According to HSE03, the (100) surface of BaMgPtGe2 (space group I-4m2) (4.4 Å film) (remark: doubtful: it includes the strain energy of another functional's geometry) has a surface energy of 0.68 J/m2.

According to LDA, the (10-10) face of YScIr intermetallic (space group No. 189) (film thickness 18.3 Å) (remark: doubtful: it includes the strain energy of another functional's geometry) has a surface energy of 1.35 J/m2.

At the r²SCAN level, the (11-20) surface of RbBrF2 (space group R-3m) (6.8 Å film) shows a surface energy of 0.16 J/m2.

At the SevenNet-l3i5 (machine-learned potential) level, the (10-11) face of Fe2Ir3 intermetallic (space group No. 166) (film thickness 9.2 Å) shows a surface energy of 2.17 J/m2.

According to CHGNet 0.3.0 (machine-learned potential), the (010) face of tantalum vanadium oxide (Ta2VO6) (space group No. 12) (film thickness 3.7 Å) has a surface energy of 0.60 J/m2.

At the LDA level, the (110) face of Zr3Mn2Zn intermetallic (space group No. 123) (film thickness 9.0 Å) (remark: doubtful: it includes the strain energy of another functional's geometry) shows a surface energy of 2.12 J/m2.

At the PET-MAD-S 1.6 (machine-learned potential) level, the (010) face of BaCa2Au2 intermetallic (space group No. 36) (film thickness 14.6 Å) shows a surface energy of 0.56 J/m2.

According to PBEsol, the (001) surface of Ca4Mg (space group P-421c) (7.7 Å film) has a surface energy of 0.62 J/m2.